Task: estimate the PBE+D3(BJ) result for PbCaH4 (space group Pmn21).
Answer: formation energy -0.1 eV/atom